Simulation summary

* GdIn (space group Pmmm): r2SCAN highest spin moment in any atom-centred sphere 7.42 Bohr magnetons
* Fr2KBiF6 (space group Fm-3m): r2SCAN incompressibility 32 GPa
* Au₄Sn₃ (space group I-43d): r2SCAN mean Bader atomic volume of gold 23.1 Å^3, mean Bader atomic volume of tin 19.2 Å^3
* Zn3ScGaO6 (space group R3m): r2SCAN with spin–orbit coupling spin-orbit-induced spin splitting in the valence band 0.00 meV, conduction-band spin splitting 0.00 meV
* FeMoP (space group Pnma): r2SCAN ρλ product along the least favorable axis 45.9 ×10⁻¹⁶ Ω m²
* Sr2In2Ga (space group C2/m): r2SCAN 44 component of the elastic stiffness tensor in Voigt notation 35.1 GPa, 55 component of the elastic stiffness tensor in Voigt notation 23.6 GPa, 66 component of the elastic stiffness tensor in Voigt notation 22.4 GPa, 15 component of the elastic stiffness tensor in Voigt notation -5.3 GPa, 25 component of the elastic stiffness tensor in Voigt notation 7.7 GPa, 35 component of the elastic stiffness tensor in Voigt notation -3.7 GPa
* CrMg₁₄NiO₁₆ (space group P4/mmm): r2SCAN+U avg. Bader charge (Mg) 1.74 e, avg. Bader charge (Ni) 1.04 e, avg. Bader charge (Cr) 1.56 e, avg. Bader charge (O) -1.69 e
* HfPt₂Zn₃ (space group P6/mmm): r2SCAN hyperbolic spectral bandwidth Δ(ħω) 0.00 eV, average interband contribution to Im(ε) in the 800–2500 nm range 23
* BiPo₂Rb (space group R-3m): r2SCAN+rVV10 conduction-band density-of-states effective mass 0.14 m0, effective density of states in the conduction band at room temperature 1.3e+18 per cm³, energy separation between the two lowest conduction bands 1.25 eV, hole mass 1.2 m0, density-of-states mass md* for holes 5.1 m0, valence-band effective DOS at room temperature 2.9e+20 per cm³
* V6FeIr (space group Amm2): r2SCAN V 3d contribution to N(EF) in states per eV per V atom 0.57, Fe 3d contribution to N(EF) in states per eV per Fe atom 0.50, Ir 5d contribution to N(EF) in states per eV per Ir atom 0.18
* CaHf₃O₈Rb₂ (space group R3m): HSE06 calculated energy band gap 5.45 eV
* Al₅Ba₂Zn₃ (space group P-4m2): r2SCAN avg. Bader charge (Ba) 1.15 e, avg. Bader charge (Zn) -0.61 e, avg. Bader charge (Al) -0.10 e
* Fe₃Ge₂Zr (space group P6₃/mmc): r2SCAN distance between the nearest iron and germanium atoms 2.38 Å, minimum Fe–Fe interatomic distance 2.50 Å, distance between the nearest zirconium and germanium atoms 2.82 Å
* Cs₃Np₂ScSe₆ (space group C2/m): r2SCAN+rVV10 magnetic moment at the Sc site 0.05 Bohr magnetons, magnetic moment at the Np site 3.72 Bohr magnetons
* IrPd3Ge2 (space group Ibam): r2SCAN ρλ product along the least favorable axis 17.6 ×10⁻¹⁶ Ω m²
* PtSb₂Y₆ (space group P-62m): r2SCAN+rVV10 mean Bader atomic volume of yttrium 19.8 Å^3, mean Bader atomic volume of platinum 41.5 Å^3, mean Bader atomic volume of antimony 42.7 Å^3
* Pt₃Sc₂Ti (space group Immm): r2SCAN 11 component of the elastic stiffness tensor in Voigt notation 194 GPa, 12 component of the elastic stiffness tensor in Voigt notation 125 GPa, 13 component of the elastic stiffness tensor in Voigt notation 116 GPa, 22 component of the elastic stiffness tensor in Voigt notation 233 GPa, 23 component of the elastic stiffness tensor in Voigt notation 141 GPa, 33 component of the elastic stiffness tensor in Voigt notation 228 GPa
* Ni₂SiY₅ (space group I4/mcm): r2SCAN electric field gradient Vzz at Ni -4.12 ×10²¹ V/m², asymmetry parameter η of the Ni EFG tensor 0.55, unsigned quadrupole coupling constant (QCC) of Ni 16.1 MHz, highest pure quadrupole resonance frequency of nickel 8.47 MHz, electric field gradient Vzz at Si -0.47 ×10²¹ V/m², asymmetry parameter η of the Si EFG tensor 0.00
* Mo₂Nb₄Ta₃ (space group C2/m): r2SCAN ε2 at 3 eV excluding the intraband (Drude) term 19, ε2 at 5 eV excluding the intraband (Drude) term 21
* CoF₆MnZn (space group P-31c): r2SCAN+U net spin moment 0.22 μB/atom
* BaPr2Ti3O10 (space group Cmcm): r2SCAN Ba 5p electron count per atom (filled states) 5.9, centre of gravity of the occupied Ba 5p states with respect to the top of the valence band -10.34 eV, Pr 5d electron count per atom (filled states) 1.2, centre of gravity of the occupied Pr 5d states with respect to the top of the valence band -2.75 eV, Ti 3d electron count per atom (filled states) 2.0, centre of gravity of the occupied Ti 3d states with respect to the top of the valence band -3.02 eV
* Cr₂MnSi₆ (space group C222): r2SCAN d ln M/d ln V 4.47, hydrostatic bulk modulus 198 GPa
* GaHf₃Ru₄ (space group R-3m): r2SCAN lightness in the CIE L*a*b* color space 74, a* value 0.00, CIELAB b* -3, chroma (C*ab) 3
* Al₂Ga₅Zn₂ (space group Ima2): r2SCAN σ_abs/V for a small spherical nanoparticle in water at λ = 400–700 nm 4.6 μm²/μm³, σ_abs/V for a small spherical nanoparticle in water at λ = 700–1350 nm 1.5 μm²/μm³
* CaScNi2As2 (space group P63/mmc): r2SCAN R(450 nm) 44 %, R(550 nm) 41 %, R(633 nm) 40 %, R(650 nm) 40 %
* CuSbY₂ (space group Amm2): r2SCAN enthalpy of formation -0.77 eV per atom
* Al₂Te₄Zn (space group Fd-3m): r2SCAN+rVV10 shifted to the HSE06 gap direct-transition absorption coefficient α(589 nm) 3.4 per μm, limiting efficiency of a 0.5-micrometre-thick solar cell based on the direct absorption spectrum 19.9 %
* Al₃Co₂Si (space group Fd-3m): r2SCAN avg. Bader charge (Co) -2.53 e, avg. Bader charge (Al) 1.82 e, avg. Bader charge (Si) -0.40 e
* ordered Cs₀.₅Rb₀.₅Se (space group P-62m): r2SCAN+rVV10 avg. Bader charge (Cs) 0.76 e, avg. Bader charge (Rb) 0.80 e, avg. Bader charge (Se) -0.78 e
* Na2CmF6 (space group P-3): r2SCAN total moment μ_tot 6 μB per formula unit, net magnetization 0.63 T
* AcCa₂NaS₄ (space group P2/m): r2SCAN+rVV10 enthalpy of formation -2.27 eV per atom
* CdF₇RbZr (space group Cmcm): HSE06 calculated energy band gap 7.54 eV